DFT results

Calculations on GaIrFe6 [R-3m, no. 166] with r2SCAN yield a modulus of the Ir atomic spin moment with SO coupling of 0.91 μB and a net spin magnetisation including spin-orbit coupling of 17.43 μB per formula unit.
With r2SCAN, we obtain for Bi2MnZr3Hf3 [P-62m, no. 189] a modulus of the Mn atomic spin moment with SO coupling of 2.87 μB.
With r2SCAN, we obtain for Bi2MnHf6 [P-62m, no. 189] a modulus of the Mn atomic spin moment with SO coupling of 2.71 μB.
Calculations on FePbO4 [P2/c, no. 13] with r2SCAN+U yield a modulus of the Fe atomic spin moment with SO coupling of 3.30 μB.
Calculations on PtPdV2 [Cmmm, no. 65] with r2SCAN yield a modulus of the V atomic spin moment with SO coupling of 1.20 μB.
With r2SCAN, we obtain for CeCm5N6 [C2/m, no. 12] a modulus of the Ce atomic spin moment with SO coupling of 0.19 μB and a size of the spin moment μS per curium atom with spin-orbit interaction included of 6.29 μB.
With r2SCAN+rVV10, we obtain for PaLa3Rb4Te8 [R-3m, no. 166] a modulus of the Pa atomic spin moment with SO coupling of 1.35 μB.
Calculations on Ca2NbWO6 [P21/c] with r2SCAN+U yield a modulus of the W atomic spin moment with SO coupling of 1.35 μB.